yttrium scandium aluminum nitride Y$_{2}$ScAlN$_{4}$ in R3m, rhombohedral | GGA-PBE (remark: doubtful: the gap is so narrow that the bands may be inverted) | mean electron mass: 0.24 m_e
tantalum niobium carbide TaNbC$_{2}$ in Imm2, orthorhombic | GGA-PBEsol | density of states within about 0.2 eV of the Fermi level: 0.812 states/eV per atom | mean Fermi velocity: 3.273 10⁵ m/s | shear modulus (Hill average): 127.6 GPa | Young's modulus (Hill average): 335.1 GPa | Poisson's ratio (Hill average): 0.313 | longitudinal speed of sound in a polycrystal: 6.561 km/s
simple cubic tin, at 0.5 gigapascals | r²SCAN | bulk modulus: 56 GPa; vs lab value: Sn (β, I41/amd) at ambient pressure: bulk modulus 58.2 GPa (293 K)
NaSc2CuO4 in C2/m | WC (remark: doubtful) | hole mass (harmonic mean over directions): 2.421 m_e
yttrium scandium indium nitride Y$_{6}$ScInN$_{8}$ in R$\bar{3}$m, rhombohedral | GGA-PBE | volume: 14.1 Å³/atom
tin platinum telluride SnPtTe$_{4}$ in P2/m, monoclinic | rev-vdW-DF2 | volume: 27.9 Å³/atom
lutetium gallium oxide LuGaO$_{3}$ in P6$_{3}$/mmc, hexagonal, [1$\bar{1}$00] axis strained by -3.6%, remaining dimensions unchanged | MACE-MPA-0+D3(BJ) (machine-learned potential) | energy relative to the unstrained cell: 12.39 meV/atom | uniaxial stress, positive in tension: -9.468 GPa
HfSeTe in C2/m, monoclinic | GGA-PBE | calculated band gap: 0.00 eV
Ga$_{4}$P$_{3}$N in Cm, monoclinic, (010) in-plane biaxial strain of +2.4% | SevenNet-l3i5 (machine-learned potential) | volume: 19.0 Å³/atom
tiemannite (mercury selenide), (111) in-plane biaxial strain of -2.4% | GGA-PBEsol | lowest optical phonon at the zone centre (negative if imaginary): 131.2 cm⁻¹
cesium rubidium iodide Cs$_{5}$RbI$_{6}$ in P$\bar{3}$m1, trigonal | GGA-PBEsol | volume: 54.5 Å³/atom
TaSiC$_{2}$ in P3m1, trigonal, lattice parameters set to VSiC$_{2}$ values | GGA-PBE | calculated band gap: 0.00 eV
manganese sodium zinc nitride Mn$_{6}$NaZnN$_{2}$ in P4/mmm, tetragonal | SevenNet-0 (machine-learned potential) | elastic constant C11: 131.1 GPa | elastic constant C12: 23.50 GPa | elastic constant C13: 56.57 GPa | elastic constant C33: 167.6 GPa | elastic constant C44: -13.64 GPa
Zr$_{7}$P$_{4}$O$_{8}$ in P$\bar{1}$, triclinic | r²SCAN | energy of formation: -2.61 eV/atom
strontium zirconium hafnium oxide Sr$_{2}$ZrHfO$_{6}$ in I4/m, tetragonal | PW91 (remark: doubtful: it includes the strain energy of another functional's geometry) | energy of formation: -3.50 eV/atom
Ta-W compound TaW in P3m1, trigonal | GGA-PBEsol | density of states within about 0.2 eV of the Fermi level: 0.848 states/eV per atom